Computed values

formula & method & remark & result \\
\hline
isolated Al adatom on Ag(111) under 1.5% biaxial compressive strain & r²SCAN+rVV10 & - & nearest-neighbour distance to Ag at the saddle point for the most facile hop 2.53 Å; elevation above the unadsorbed surface's outermost atom at the activated state of the easiest hop 1.97 Å; QTAIM (Bader) charge at the saddle point of the lowest-barrier hop 0.74 e; abs(m_s) of the adatom from Hirshfeld partitioning, saddle point of the lowest-barrier hop 0.00 Bohr magnetons \\
isolated Co adatom on 2 ML of pseudomorphic Ag on Ru(0001) & r²SCAN+rVV10 & a lower site may have been missed; the adatom is metastable, as it's lower once it enters or rearranges the surface; the adatom is partly embedded, or the surface buckles under it; the added element's arrangement is assumed & distance to the closest Ag atom at the energetically most favorable site 2.52 Å; height above the topmost atom of the clean surface at the most stable adsorption site 1.93 Å; Bader charge at the lowest-energy site 0.24 e; adatom local spin magnetic moment, magnitude, by Hirshfeld analysis at the energetically most favorable site 2.12 Bohr magnetons \\